Computed values

Crystal, Space group, System, Functional, Remark, Result
β-Si3N4, P63/m, "(0001) surface, 7.3 Å film", PBE+D3(BJ), -, ionization potential 5.77 eV
MoReS4, Cm, -, LDA, -, mean atomic volume 16.6 Å³ per atom
Sr2ZrSnO6, I4/m, -, MACE-MPA-0+D3(BJ) (machine-learned potential), -, formation energy -3.01 eV/atom
HfZrNbN3, P3m1, -, SevenNet-0 (machine-learned potential), -, formation energy -1.50 eV/atom
LuGaAl2O6, R3, -, LDA, -, static εr 13.3
vacancy-ordered double perovskite cesium hexachlorostannate(IV), Fm-3m, "neutral cesium-site vacancy, 36-atom cell, from the pure elements", PBE, -, E_f 5.57 eV
Cd2MnS3, P3m1, -, r²SCANh, not the ground state, calculated largest eigenvalue gap in the neighborhood of the Fermi level 1.735 eV; calculated energy of the lowest unoccupied state relative to the highest occupied state 1.735 eV; largest on-site spin moment 4.490 μB
InGaAlAs3, Imm2, -, HSE06, -, calculated Eg 1.07 eV
Ge4SSeTe2, Pm, "2D sheet, 2 layers", HSE06@PBE, doubtful, ionization potential 4.77 eV
BaScGa8, C2/m, "(010) surface, 9.2 Å film", rev-vdW-DF2, doubtful: it includes the strain energy of another functional's geometry, E_surf 0.61 J/m²
Ga3PAs2, P63mc, "(10-10) facet, 3.4 Å film", r²SCAN+D3(BJ), doubtful: it includes the strain energy of another functional's geometry, E_surf 0.65 J/m²
MgZn3O4, Amm2, -, PBEsol, -, lattice parameter a 3.264 angstrom; lattice parameter b 7.797 angstrom; c-axis length 7.791 angstrom; density ρ 4.765 g/cm^3; avg. NN distance rNN 1.944 angstrom; shortest interatomic distance 1.940 angstrom